DFT results

At the r²SCAN+rVV10 level, W-site Ni in free-standing 2H-WSe2 single layer (remark: not checked against measurements) shows an energy to form the neutral defect, taking Ni(fcc) and W(bcc) as reference states of 3.38 eV.

According to CCSD(T)//PBE0-D3(BJ), the gas-phase reaction WOF4 + SiH4 → W(O)HF3 + SiH3F (remark: not checked against measurements) has a ΔH(298 K) of reaction of 8.6 kJ mol⁻¹.

According to rev-vdW-DF2, NH/δ-Ni2Si(100), Ni-terminated surface (lattice constants c > a > b) (lateral cell area: 1.05 nm²) (remark: not checked against measurements) has an average formation energy per adsorbed species at 1.0 per square nanometre, relative to NH3 and H2 in the gas phase of 0.09 eV, an average formation energy per adsorbed species at 3.8 per square nanometre, relative to NH3 and H2 in the gas phase of 0.18 eV, an average formation energy per adsorbed species at 5.7 per square nanometre, relative to NH3 and H2 in the gas phase of 0.20 eV and an average formation energy per adsorbed species at 7.6 per square nanometre, relative to NH3 and H2 in the gas phase of 0.27 eV.

At the HSE06 on r²SCAN geometries level, a Zn atom (bonded to 4 O; 3.98 Å from the defect) at an O vacancy (charge +2; the missing O was bonded to 3 Ga; nearest metals Ga at 2.5 Å, Ga at 2.6 Å, Ga at 2.8 Å, Zn at 3.5 Å and Ga at 3.6 Å) in amorphous multicomponent oxide with In, Ga and Zn cations in a mole ratio of 1:2:1 (remark: such values missed their lab check; a learned potential made the glass; includes a lasting rearrangement of the glass) shows a nuclear quadrupole coupling constant C_Q of ⁶⁷Zn of -18.2 MHz.

According to r²SCAN-D4//ωB97X-D3(BJ), the gas-phase dissociative ionization e⁻ + LiMe → Li + CH3⁺ + 2 e⁻ (remark: not checked against measurements) has a thermochemical threshold at 0 K of 11.92 eV.

According to ωB97M-V/C-PCM//B3LYP-D4, the aqueous reaction between H2O and the [Si(OH)3(BH3)]⁻ anion yielding Si(OH)4 and [BH4]⁻ (1 M undissociated species in pure water, implicit solvent only) (remark: checked against only a few measurements) has a ΔG_rxn at 25 °C of -110.5 kJ mol⁻¹.

According to RPBE//rev-vdW-DF2, the reaction SiI* + H* → HI* + Si* on Si-terminated tetragonal MoSi2(112) (remark: not checked against measurements; the surface itself rearranges) has a reaction energy with each species adsorbed separately of 1.25 eV.

At the RPBE//rev-vdW-DF2 level, breakdown of Al(CH3)3Cl already adsorbed on Al/Sc-terminated Al3Sc(111) into Al(CH3)2Cl* and CH3* (remark: this method puts whole depositions too far uphill; an adsorbate has partly split) shows a reaction energy with each species adsorbed separately of -0.48 eV.

At the PBE0-D3(BJ) on r²SCAN+rVV10 geometries level, the reaction Si-O + H2O → Si-OH + H-O of one molecule with one Si-O bond in non-crystalline HfSiO4 (lowest among the bonds of this kind examined) (remark: barely checked against measurements; a learned potential made the glass; probably about 0.2 eV too low, to judge by coupled cluster on molecules; the search is unsure in glasses with a metal; the attacked bond doesn't fully break) shows a saddle-point energy (isolated molecule + pristine glass taken as zero) of -0.33 eV.

At the r²SCAN + harmonic transition-state theory level, a C dangling bond back-bonded to three Si atoms near the interface of SiO2 on the polar faces of 4H-SiC (model 2) (0.8 Å into the 4H-SiC from interface 2, the C face, (000-1), of 4H-SiC against SiO2, total charge 0, reaction: C• + H2 → C-H + H) (remark: one path at one site in one model; only H's modes are counted; no tunnelling; the same calculation in HSE06 missed its lab check) shows a forward H/D kinetic isotope effect at 125 °C of 3.0, a forward H/D kinetic isotope effect at 400 °C of 2.4, a kinetic isotope effect on the reverse rate constant, kH/kD, at 125 °C of 2.0 and a kinetic isotope effect on the reverse rate constant, kH/kD, at 400 °C of 1.8.

According to transition-state theory on HSE06-D3(BJ)//r²SCAN+rVV10, the reaction O-H* + HfCp(OMe)3 → O-Hf(OMe)3* + CpH (HfCp(OMe)3 = (cyclopentadienyl)trimethoxohafnium) at a full inhibitor layer of bis(dimethylamino)dimethylsilane (bound by SiMe2(NMe2)2 + H* → SiC4H12N* + C2H7N; 1.7 per nm²), less one molecule per cell, on amorphous HfO2 with 6.7 OH/nm² (1.19 nm² surface unit cell, gas-phase pressure of 10 Pa) (remark: not checked against measurements; a higher saddle may lie on the way; one patch of a glass that a learned potential made; with estimated vibrations) has a log10 of the net turnover frequency in s⁻¹ at 150 °C, neglecting competing reactions of -2.2, a log10 of the net turnover frequency in s⁻¹ at 250 °C, neglecting competing reactions of -0.4 and a log10 of the net turnover frequency in s⁻¹ at 350 °C, neglecting competing reactions of -1.5.

At the rev-vdW-DF2 with spin-orbit coupling level, the MoSSe/MoSSe bilayer (AbA BcB, bottom layer S-Mo-Se, top layer Se-Mo-S, both read upward) (stacking listed bottom to top, anions in uppercase, symmetric dual-gate doping, electronic temperature 300 K, fixed atomic positions) (remark: not checked against measurements) shows a proportion of carriers residing in layer 1 from the bottom for a total sheet hole density of 3×10¹³ cm⁻² of 0.46, a proportion of carriers residing in layer 2 from the bottom for a total sheet hole density of 3×10¹³ cm⁻² of 0.54, a proportion of carriers residing in layer 1 from the bottom for a total sheet hole density of 1×10¹³ cm⁻² of 0.45, a proportion of carriers residing in layer 2 from the bottom for a total sheet hole density of 1×10¹³ cm⁻² of 0.55, a proportion of carriers residing in layer 1 from the bottom for a total sheet hole density of 0.3×10¹³ cm⁻² of 0.44 and a proportion of carriers residing in layer 2 from the bottom for a total sheet hole density of 0.3×10¹³ cm⁻² of 0.56.

At the HSE06 level, substitutional Sb on the Ge site in alpha-germanium monoselenide [Pnma] (using elemental reference phases for the atomic chemical potentials) (remark: not checked against measurements) shows a formation energy (EF = Eg/2) of 0.45 eV, a thermodynamically stable charge state at EF = E_VBM + Eg/2 of 1 e, a defect formation energy of the +1 charge state for EF at the valence band edge of -0.23 eV and a defect formation energy of the -1 charge state for EF at the valence band edge of 1.97 eV.

According to PBE0-D3(BJ)/SMD//B3LYP-D4, the H3PO4-assisted Si(NH2)2F-NH2 + H2O reaction (aqueous Si–N cleavage, silicon nitride cluster model) (associative pathway, 3 additional explicit waters, etchant concentration 1 mol/L) (remark: this method missed its lab check; the change with temperature is unreliable; ωB97M-V's Si-N barriers are far below those from measured etch rates) has a log10 of the reaction rate per bond in 1/s from the Eyring equation at 80 °C with 1 M etchant of -1.6 and a log10 of the reaction rate per bond in 1/s from the Eyring equation at 160 °C with 1 M etchant of 1.0.

According to HSE06, interstitial Si in zinc-blende BP [F-43m] (neutral) (remark: from a small supercell, whose images affect the defect strongly) has a shortest Si–B interatomic distance of 1.88 Å, a radial force constant of the shortest Si–B pair of 16.6 eV/Å², a shortest Si–P interatomic distance of 2.06 Å, a radial force constant of the shortest Si–P pair of 18.8 eV/Å², a d(Si–B) for the 2nd–3rd nearest B atoms of 2.20 Å and a Si–B stretching force constant for the 2nd to 3rd nearest B atoms of 4.0 eV/Å².

According to optB88-vdW//rev-vdW-DF2, CC(O)CHCO* → CHC(C)O* + CO* on Rh(211) (remark: not checked against measurements) has a reaction energy with each species adsorbed separately of -0.77 eV.

At the HSE06 level, substitutional Sb on the Al site in corundum (aluminium oxide) (ground-state configuration in each charge state) (remark: the supercell may bias an open shell's anisotropy; not checked against measurements) shows a variation in defect formation energy with Fermi level at the top of the valence band, charge state -1, isotropic volume change of -1.5% of 441 meV, a variation in defect formation energy with Fermi level at the top of the valence band, charge state -1, isotropic volume change of +1.5% of -433 meV, a ΔE_form (-2% biaxial strain, (001) plane, q = -1, EF at VBM) of 1101 meV, a ΔE_form (+2% biaxial strain, (001) plane, q = -1, EF at VBM) of -1279 meV, a ΔE^f (q = -1, EF = Ev, σ ∥ [100], ε = -1%) of 186 meV and a ΔE^f (q = -1, EF = Ev, σ ∥ [100], ε = +1%) of -231 meV.

At the scalar-relativistic CCSD(T) level, an isolated neutral Sb–Hg atom pair (lowest-lying state found, classical elastic scattering, repulsive part of the interaction, vs. relative kinetic energy) (remark: not checked against measurements) shows a σMT(E = 100 eV) of 5.87 Å² and a σMT(E = 300 eV) of 3.91 Å².

At the PBEsol on HSE06 geometries level, Al on Sn's site in rutile SnO2 [P42/mnm] (charge +1, spin 1, about C1 symmetry, nucleus: Al with 6 O at 1.84 to 2.10 Å, part of the defect, 2.09 Å from the atom with the most spin) (remark: not a gapped ground state in this method; the isotropic part lacks core polarization) shows an isotropic ²⁷Al HFCC of -10.8 MHz and an axial part b of the aluminum-27 hyperfine interaction (A∥ = A_iso + 2b) of -0.23 MHz.

According to scalar-relativistic r²SCAN, an isolated pair of neutral Ne and Lu atoms (lowest electronic state found, relative to the separate atoms) (remark: not checked against measurements) has an interaction energy ΔE_int at 3.25 Å of 0.035 eV.

At the harmonic transition-state theory on rev-vdW-DF2 level, the reaction Mo(N(CH3)2)(NH)* → Mo(HN(CH3)2)N* on Mo/N-terminated β-Mo2N(001) (remark: this method missed its lab check on barriers; the program warned about an electronic state) shows a log10 kb(300 °C) in s⁻¹, backward reaction of 1.9.

According to r²SCAN, a Zn atom (bonded to 4 O; 3.25 Å from the defect) at an O vacancy holding one H (charge -1; as H on metal; the missing O was bonded to 1 Ga and 3 Zn; nearest metals Zn at 1.4 Å, Zn at 1.9 Å, Zn at 2.0 Å, Ga at 2.3 Å and Zn at 3.3 Å) in a-Ga-Zn-O (cation ratio Ga:Zn = 1:5) (remark: not checked against measurements; a learned potential made the glass; it may ionize in a larger cell; metals trap two of the electrons, and in HSE06 such forms are almost never as stable as charge +1; without the cell's charged background, about 0.2 eV higher per unit of positive charge; with the core hole its sign may differ) has an initial-state Zn 1s core-level binding energy shift relative to the Zn average in the defect-free film of -0.32 eV and an initial-state Zn 1s core-level binding energy shift relative to the same atom in the defect-free structure of -0.02 eV.

According to ωB97M-V//ωB97X-D3(BJ), gaseous GaMe(OtBu) (name: (tert-butoxo)(methyl)gallium) has a cation relaxation energy (E_relaxed − E_neutral geometry) of -1.12 eV and an anion relaxation energy (E_relaxed − E_neutral geometry) of -0.40 eV.

According to DD-r²SCAN, substitutional Pt on the Ga site in beta-gallia (Ga sublattice position coordinated by 6 O atoms, mean separation 2.00 Å, total spin magnetization 0 μB (charge state +1), 1 μB (charge state 0)) (remark: the host also self-traps holes; such values missed their lab check) has a spectral width of the emission at T = 0 K (h⁺ capture, initial q = 0) of 0.65 eV.

At the DD-r²SCAN level, Ge on Ga's site next to interstitial F in wurtzite GaN [P63mc] (in its lowest form at each charge) (remark: the pair may not be bound; not checked against measurements) shows an ε(2+/0) − Ev of 0.32 eV, a d(ET − EV)/dp, +2/0 level of -15 meV/GPa and a d(EC − ET)/dp, +2/0 level of 53 meV/GPa.

At the LAK on r²SCAN geometries level, C-doped InP (F-43m, 3.1×10²⁰ cm⁻³, 1.56% of P sites substituted) (ordered neutral dopants, r2SCAN+rVV10 lattice parameters of the pristine host, spin-orbit coupling neglected) (remark: not checked against measurements) shows an E_VBM − EF (pristine host, rigid bands, equal hole concentration) of 0.106 eV and a rigid-band density of states at the Fermi level of the undoped host at the same hole concentration of 4.4e+21 per eV per cm³.

According to r²SCAN+rVV10 on rescaled r²SCAN geometries, the B interstitial in nickel monosilicide [Pnma] (lowest-energy site, B coordinated by 4 Si and 6 Ni, B from B2H6 with H2 as by-product) (remark: not checked against measurements) has a dissolution energy neglecting zero-point vibrations of 2.16 eV and a solution energy including r2SCAN zero-point energy of 1.81 eV.

At the r²SCAN+rVV10//rev-vdW-DF2 level, SiI3N(CH3)2* → N(CH3)2* + SiI3* on TiSi(210) (Si-term., b < c < a) (remark: not checked against measurements; an adsorbate has partly split) shows a reaction energy with each species adsorbed separately of -0.95 eV.

According to rev-vdW-DF2, solid SiI4 (molecular crystal, space group Pa-3, 8 formula units per primitive cell) (remark: this method missed its lab check on differences between like compounds) has a zero-point energy difference (gas − solid) of -1.0 kJ mol⁻¹.

At the r²SCAN level, the (31-43) boundary between twin-related grains of close-packed hexagonal Hf (remark: this method missed its lab check; may depend on the cell's size) shows a GBE of 0.919 J/m^2 and a V_exc per unit area of 0.18 Å.

According to HSE06, monoclinic (P21/c) HfO2 with Y on 12.5% of the cation sites and compensating vacancies on 3.12% of the O sites, with the dopants clustered on neighbouring sites (stress-free, Hf28Y4O62 cell) has an orientationally averaged static dielectric constant, clamped cell of 16.6, a lowest eigenvalue of the clamped static dielectric tensor of 14.5, a median principal value of the static relative permittivity tensor, constant strain of 16.8 and a maximum principal value of the clamped static dielectric tensor (constant strain) of 18.6.

According to ωB97M-V/C-PCM//B3LYP-D4, the aqueous cleavage of the Si-N bond of SiH2(NH2)-NHSiH3 (a cluster model of hydrogen-rich nitride or polysilazane) by H3PO4 (3 further explicit waters, etchant at 1 mol/L, associative path) (remark: this method missed its lab check) has a ΔG of the reactant complex vs. separated reactants (25 °C) of 2.8 kJ mol⁻¹, a G(TS1) − G(separated reactants) for Si–O formation at 25 °C of 11.7 kJ mol⁻¹, a ΔG(INT1, adduct) at 25 °C relative to separated reactants of -37.8 kJ mol⁻¹, a free energy of the second transition state (2 hydrogen transfers) with respect to the isolated reactants at 25 °C of 7.2 kJ mol⁻¹, a Gibbs free energy change from the separated reactants to the second intermediate, an adduct, at 25 °C of -28.6 kJ mol⁻¹ and a product-complex free energy at 25 °C, referenced to the free reactants of -59.0 kJ mol⁻¹.